DFT results

crystal  symmetry  system  method  remark  result
Zn2STe  Cm  Se substituting for Te (site 2 of 3), 1 in 9  DFT (PBEsol)  -  substitution energy E_sub -0.76 eV
Cd1 Hg1 S1 Se1  Cm, No. 8  -  DFT (r2SCAN)  doubtful: the gap is so narrow that the bands may be inverted  electron effective mass 0.04 m_e
tantalum aluminum silicide Ta5AlSi2  Fmmm, No. 69  Sn_Al, 1 in every 4 substituted  BLYP  -  density of electronic states g(E) within roughly 0.4 eV on either side of the Fermi level 0.312 states/eV per atom
manganese iron bromide MnFeBr4  R-3m, No. 166  Te_Br (next to 3 Mn), 1 in every 16 substituted  rVV10  -  density of electronic states g(E) within roughly 0.4 eV on either side of the Fermi level 0.568 states/eV per atom; spin polarization near the Fermi level -51.58 %; net magnetic moment of the simulation cell (spin only) 34.82 Bohr magnetons; maximum spin magnetic moment on a single atom 4.502 Bohr magnetons
PbS2  Pnnm  (100) surface, 10.8 Å film  hybrid DFT (HSE06)  -  calculated minimum direct band gap 1.208 eV
SrTaIr intermetallic  P4/nmm, No. 129  -  DFT (r2SCAN)  -  enthalpy of formation -0.45 eV per atom
Ti5Pt4Pd intermetallic  P4/mmm, No. 123  -  DFT (r2SCAN)  -  density of electronic states g(E) within roughly 0.2 eV on either side of the Fermi level 1.028 states/eV per atom
Pd8PtTe6  Cm  close pair  hybrid DFT (HSE06)  -  density of electronic states g(E) within roughly 0.4 eV on either side of the Fermi level 0.438 states/eV per atom
CaLa4Zn5 intermetallic  P4/mmm, No. 123  (110) surface plane, film thickness 5.2 Å  vdW-DF2  -  WF 3.25 eV
Cd3 Hg1 S2 Se2  R3m, No. 160  -  N12  doubtful: it includes the strain energy of another functional's geometry  enthalpy of formation -0.42 eV per atom
Be2Cd2Zn3S7  Cm  Cu substituting for Cd (site 2 of 2), 1 in 6  DFT (r2SCAN)  -  cell parameter a 12.53 Å; unit-cell parameter b 3.720 Å; cell parameter along the c axis 11.52 Å; avg. dopant–NN distance (4 neighbors) 2.314 Å; relative change in mean atomic volume -1.600 %
rubidium gold sulfide RbAuS2  P4/mbm, No. 127  -  optB88-vdW  -  electron effective mass 0.66 m_e
Mg3Al13 intermetallic  Amm2, No. 38  -  DFT (r2SCAN)  -  cell parameter a 8.161 Å; unit-cell parameter b 8.174 Å; cell parameter along the c axis 8.149 Å
I2 Nb1 S1 Se1  P-1, No. 2  -  r2SCAN+rVV10  -  electron effective mass 1.18 m_e
CsRbTlBi  Imm2  (010) surface, 12.5 Å film  HISS  doubtful: it includes the strain energy of another functional's geometry  surface energy 0.15 J/m^2
Sn3O4 (tritin tetraoxide)  P21/c, No. 14  Ta_Sn (3-fold site), 1 in every 12 substituted  optB86b-vdW  -  net magnetic moment of the simulation cell (spin only) 0.999 Bohr magnetons